{"formula": "Ga2Al2As3Bi", "sg": "Pm", "xc": "GGA-PBEsol", "remark": "doubtful: it includes the strain energy of another functional's geometry", "ΔEf [eV atom⁻¹]": -0.18}
{"formula": "L12 Fe₃Ni", "sg": "Pm3̄m, no. 221", "xc": "GGA-PBEsol", "ΔEf [eV atom⁻¹]": 0.05}